Calculated properties

Formula, Symmetry, System, Functional, Result
MnGeO₄, No. 14, -, HSE06 hybrid DFT, theoretical energy band gap 2.7 eV
ordered CdGe₀.₅Si₀.₅As₂, No. 82, -, ensemble Monte Carlo (on r2SCAN's valleys corrected by HSE06), average electron velocity over the first 50 nm at 100 kV/cm 5.53 10⁷ cm/s; electron drift velocity vd at E = 100 kV/cm 0.52 10⁷ cm/s
Pt3Te22, Cm, -, r2SCAN+rVV10, crystal density 7.48 g/cm3; energy above the lowest-energy combination of other phases 98 meV atom⁻¹; crystal binding energy relative to isolated atoms 2.96 eV per atom; DOS at EF 0.44 per eV per atom
YNiAl₂, No. 63, "(010) face, spin polarisation off", r2SCAN meta-GGA, surface energy per unit area 1.4 J/m²